Simulation summary

Compound, Symmetry, Case, Method, Remark, Result
BCl3 adsorbed on a free monolayer of MoS2, -, "coverage 0.72 per nm², intact", r²SCAN+rVV10, not checked against measurements, adsorption energy (negative if bound) -0.36 eV
bare C54-TiSi2(001) slab, -, "MoCl5 adsorbed on a full inhibitor layer of butanethiol (bound by BuSH → C4H9S* + H*; 5.1 per nm²), lateral cell area: 1.57 nm²", transition-state theory on rev-vdW-DF2//r²SCAN+rVV10, "not checked against measurements; each molecule is taken to wait as the bound ion; the adsorbed precursor is ionized, so this holds only at about one per cell; the slab has a lower form; with estimated vibrations", Arrhenius parameter Ea of molecular desorption at 400 °C 1.13 eV; log10 k_des (k_des in s⁻¹) for desorption of the intact molecule at 250 °C 5.9; log10 k_des (k_des in s⁻¹) for desorption of the intact molecule at 400 °C 8.4; log10 k_des (k_des in s⁻¹) for desorption of the intact molecule at 550 °C 9.9
"short-circuited MIM structure (insulator: wurtzite GaN(0001), electrodes: MoSi2(110))", -, "8 cation planes thick, tetragonal MoSi2 strained to fit the film, single domain, planes counted from the interface that the polarization points away from", r²SCAN+rVV10, not checked against measurements; the electrode is strained by up to 5.8%; an electrode reconstructed; an interface reacted, electronic density of states D(EF) in cation layer 1 0.015 per eV per cation; electronic density of states D(EF) in cation layer 2 0.0014 per eV per cation; electronic density of states D(EF) in cation layer 3 0.00025 per eV per cation; electronic density of states D(EF) in cation layer 4 0.00016 per eV per cation; electronic density of states D(EF) in cation layer 5 0.00056 per eV per cation; electronic density of states D(EF) in cation layer 6 0.0039 per eV per cation
"transfer of CH2CHCHCH from adsorbed Mo(CH2CHCHCH) to the Mo(110) surface, leaving a Mo adatom", -, -, harmonic transition-state theory on RPBE//rev-vdW-DF2, -, "log10 k_fwd (s⁻¹) at 200 °C 6.5; log10 k_fwd (s⁻¹) at 300 °C 7.6; log10 k_fwd (s⁻¹) at 400 °C 8.3; log10 of the reverse rate coefficient in s⁻¹ per surface site at 300 °C, for unit coverages of the reacting species 6.5"
"fluorinated α-Al2O3(0001), with 10.2 F per nm²", -, "reaction Al* + 3 F* + 3 H2(g) → Al vacancy + AlH3(g) + 3 HF(g) at a top Al atom (originally bonded to 3 F and 3 O), in a rebuilt form of the surface, 1.37 nm² cell", HSE06-D3(BJ)//r²SCAN+rVV10, "r2SCAN+rVV10 missed its lab check on which materials etch; the starting site has a lower form; the surface has many rebuilt forms, and lower ones may exist", overall reaction energy per atom removed 9.35 eV
"NF3/Rh(111), clean surface", -, "not dissociated, surface concentration 1.01E14 cm-2", r²SCAN+rVV10, "at best metastable, as a reacted form is lower in r2SCAN+rVV10", "closest bonding distance of adsorbate N to surface Rh 1.98 Å; largest F-N bond length change, adsorbed minus free molecule 0.029 Å"
Ti in place of one Si atom in the top plane of the Mo/Si-terminated tetragonal MoSi2(110) surface, -, -, RPBE on rescaled rev-vdW-DF2 geometries, the same calculation in rev-vdW-DF2 missed its lab check on pure metals, "substitutional formation energy E_form (Ti supplied by solid titanium, Si removed to solid silicon) -0.36 eV; segregation energy relative to the equivalent site 4.5 Å below the surface (negative if this site is favored) -1.24 eV"
"methylated amorphous SiO2 (a model of SiOCH), with 2.8 Si-CH3 and 1.4 OH per nm²", -, "reaction RuCpEt(CO)2 → Ru(C5H5)Et(CO)* + CO (RuCpEt(CO)2 = dicarbonyl(cyclopentadienyl)(ethyl)ruthenium) at a full inhibitor layer of bis(dimethylamino)dimethylsilane (bound by SiMe2(NMe2)2 + H* → SiC4H12N* + C2H7N; 0.7 per nm²), 1.45 nm² cell, gas at 10 Pa", transition-state theory on rev-vdW-DF2//r²SCAN+rVV10, "not checked against measurements; from a constrained structure, not a true saddle; one patch of a glass that a learned potential made; the slab may have a lower form; with estimated vibrations", "common logarithm of the net per-site reaction rate in s⁻¹ at 150 °C, competition from other reactions ignored -31.1; common logarithm of the net per-site reaction rate in s⁻¹ at 250 °C, competition from other reactions ignored -25.5; common logarithm of the net per-site reaction rate in s⁻¹ at 350 °C, competition from other reactions ignored -21.6"
interstitial Cl in amorphous In-Ga-Zn-O with an In:Ga:Zn atomic ratio of 2:2:1, -, "at a site where it rests at charge -1 as a chloride ion, with Cl bonded to Ga at 2.49 Å, In at 2.67 Å, In at 2.82 Å, In at 2.83 Å, Fermi level at the conduction band minimum, against ½Cl2", DD-PBE0, a learned potential made the glass; not checked against measurements; one site in one model, energy required to form the defect in charge state -1 -1.82 eV
gas-phase reaction B(NH2)2(NMe2) → B(NH2)(NMe2) + NH2, -, -, a collision-limit estimate on CCSD(T)//PBE0-D3(BJ), not checked against measurements, "maximum possible log10 k∞ at 200 °C, k∞ in s⁻¹ -37.4; maximum possible log10 k∞ at 300 °C, k∞ in s⁻¹ -27.6; maximum possible log10 k∞ at 400 °C, k∞ in s⁻¹ -20.8"
gas-phase dissociation FeH2(CO)4⁻ (rearranged) → FeH(CO)4 + H⁻, -, -, ωB97M-V//ωB97X-D3(BJ), not checked against measurements; far from the other functionals, dissociation energy (T = 0 K) 2.35 eV
metal-insulator-metal structure with Ru(0001) electrodes and an amorphous HfO2 dielectric, -, O atom (bonded to 2 Hf at 1.99 to 2.12 Å and 1 Ru at 2.30 Å; 1.9 Å into the amorphous HfO2 from the electrode's outer plane) in a stack, r²SCAN ΔSCF, "atoms' shifts narrowly missed their lab check; one small model of the interface; the stack has a lower, rebuilt form; the oxide's binding energies are probably too high", BE(O 1s) from the Fermi level after calibration against a single measured line 530.38 eV
ferroelectric o-phase (Pca21) Hf0.5Zr0.5O2 (001) layer between two grounded N-terminated VN (111) contacts, -, "8 cation planes thick, ordered alloy, rock-salt VN strained to fit the film, abrupt single-domain model, polarization counted from cubic fluorite, at the interface that the polarization points away from", r²SCAN+rVV10, not checked against measurements; an electrode reconstructed, surface density of contacts between the film's Zr and the electrode's V 5.0 per nm²; minimum Zr(film)–V(electrode) interatomic distance d_min 2.93 Å; average Zr(film)–V(electrode) bond length 3.47 Å; surface density of contacts between the film's Hf and the electrode's V 3.8 per nm²; minimum Hf(film)–V(electrode) interatomic distance d_min 3.51 Å; average Hf(film)–V(electrode) bond length 3.65 Å
thermal ALD cycle Ir(CH2CHCH2)3 / purge / O3 / purge for Ir on Ir(111), -, "doses: 10 Pa for 2 s then 100 Pa for 10 s, with 5 s purges", a mean-field microkinetic model on rev-vdW-DF2 (worse than guessing on published processes), "this model missed its lab check; the precursor already loosens a ligand as it lands; the model has no sink for the precursor's carbon, so any that stays limits growth; no sign that the precursor is stable; saturation is unsure, as dense layers rebuild the surface; rests on which adsorbates are assumed to crowd each other; the precursor may go on decomposing, so the real window may end far lower; the film may be impure", T_max of the ALD window (temperature scan from 50 to 400 °C) 375 °C
HfSi2, "Cmcm, no. 63", "(010) facet, C49 structure, axes c < a < b, 21.9 Å slab, relaxed in the 1×1 cell, cut between atomic planes 1.55 Å apart, with Si outermost on both sides, for the outermost Si atom", r2SCAN meta-GGA, -, outward displacement from the ideal bulk position -0.23 Å; in-plane shift Δr∥ from the bulk lattice site 0.00 Å; Bader effective charge Q -0.85 e; closest Si-Hf contact 2.64 Å
diamond cubic Si, Fd-3m, "interstitial Hf, charge +2, spin 1, about C3v symmetry, nucleus: Si with 4 Si at 2.35 to 2.36 Å, 4.53 Å from the atom with the most spin, mean of 6 alike", HSE06 hybrid DFT, the ground state is unsure; the isotropic part lacks core polarization, ²⁹Si principal hyperfine coupling constant (smallest in magnitude) -8.59 MHz; intermediate-magnitude principal value of the ²⁹Si hyperfine tensor -8.63 MHz; largest-magnitude principal value of the ²⁹Si hyperfine tensor -9.36 MHz